DFT results

C₆H₂B₂F₂Se₄ in P1̄, no. 2 / rev-vdW-DF2 / electron effective mass: 1.21 m_e
lanthanum orthotantalate (LaTaO₄) in Pbca, no. 61, -2.4% (001) biaxial strain / HSE06 / electron effective mass: 0.54 m_e
silicon(IV) selenide (SiSe₂) in P3̄m1, no. 164, +2.25% (0001) biaxial strain / PBEsol+D3(BJ) / electron effective mass: 0.33 m_e
GaCuOS in P2₁/c, no. 14 / r²SCAN / electron effective mass: 0.18 m_e
C₃₈H₂₂ in P2₁/c, no. 14, at 1 GPa / HSE06+D3(BJ) (remark: doubtful) / electron effective mass: 2.70 m_e
C₁₀H₆Tl₂F₄N₄ in C2/m, no. 12, at 1 GPa / GLLB-SC / electron effective mass: 2.30 m_e
tin(II) oxide (SnO) in Pmn2₁, no. 31 / r2SCAN+rVV10 / electron effective mass: 0.35 m_e
Ca₆Si₂NF in Fm3̄m, no. 225 / HLE17 / electron effective mass: 0.14 m_e
chalcopyrite CuBSe₂, -0.5% (100) biaxial strain / PBEsol / electron effective mass: 0.42 m_e
Hg₃Be₄S₆Se in R3m, no. 160 / r²SCAN / electron effective mass: 0.23 m_e
TiHfPb₂O₆ in Fm3̄m, no. 225 / PBEsol (remark: doubtful) / electron effective mass: 0.76 m_e
chalcopyrite-type zinc silicon diphosphide, -2.4% (110) biaxial strain / N12 / electron effective mass: 0.35 m_e [measured: unstrained ZnSiP2 (I-42d): electron mass 0.11 m_e]
YPb₂SbO₆ in Fm3̄m, no. 225 / r²SCAN / electron effective mass: 0.32 m_e
CsNaTlPO4 in I-4 / LDA / electron effective mass: 1.97 m_e
MnZn₆O₈ in Fm3̄m, no. 225 / vdW-DF2 / electron effective mass: 2.57 m_e
C₄H₂₀Cl₆Ir₂O₆ in P1̄, no. 2, under uniaxial strain of +3% in the [100] direction, other dimensions fixed / rVV10 (remark: doubtful) / electron effective mass: 3.73 m_e
zircon-type bismuth vanadium tetraoxide, ε_biax = +2.4% in the (001) plane, all other strains zero / PBEsol / electron effective mass: 1.39 m_e
C₈H₁₀N₂ in P2₁/c, no. 14 / optB88-vdW / electron effective mass: 1.65 m_e
ordered PbS₀.₇₅Te₀.₂₅ in C2/m, no. 12 / r²SCAN (remark: doubtful) / electron effective mass: 0.16 m_e
ZrHfBa₂F₁₂ in C222, no. 21, +1.5% (100) biaxial strain / PBEsol (remark: doubtful) / electron effective mass: 8.00 m_e
B8 magnesium telluride, uniaxial strain ε = -1% along [11̄00] / LDA / electron effective mass: 0.26 m_e
Ag₅LaS₄ in C2/m, no. 12 / r2SCAN-L / electron effective mass: 0.15 m_e
BaSiS₃ in C2/m, no. 12 / PBEsol / electron effective mass: 0.72 m_e
ytterbium orthoarsenate (YbAsO₄) in I4₁/amd, no. 141 / r²SCAN / electron effective mass: 0.44 m_e